First-principles data

trigonal MgBeZnTe3 (space group P3m1), neutral Be on the Zn site, 24-atom supercell / PBE0-1/3 / calculated largest energy gap near the Fermi level 3.999 eV / calculated highest occupied to lowest unoccupied eigenvalue gap 3.999 eV
Ag3AsSe4 (space group Pmn21), (100) surface, 15.9 Å film / revTPSS / valence band maximum below the vacuum level 5.1 eV
tetragonal Hf2AgCu (space group P4mm) / r²SCAN+SOC / D(E) averaged from about 0.4 eV below to about 0.4 eV above EF 0.494 states/eV per atom
cubic CrSbSe (space group P2_13) / HSE06 / calculated energy band gap 1.0 eV
monoclinic Zr3Ga3Al (space group C2/m) / PET-MAD-S 1.6 (machine-learned potential) (remark: without LO-TO splitting) / maximum zone-center phonon frequency (no LO-TO splitting) 359 cm^-1
Fe4PdNi7 (space group P-1), (001) surface, 18.4 Å film / HSE06 (remark: doubtful: it includes the strain energy of another functional's geometry) / γ_surf 2.0 J m-2
triclinic Sc4ZrO (space group P-1), neutral Zr interstitial, 36-atom supercell / GGA-PBEsol / D(E) averaged from about 0.4 eV below to about 0.4 eV above EF 1.069 states/eV per atom
Mg3Zn5O8 (space group R3m) / TPSSh / calculated largest energy gap near the Fermi level 2.107 eV / calculated highest occupied to lowest unoccupied eigenvalue gap 2.107 eV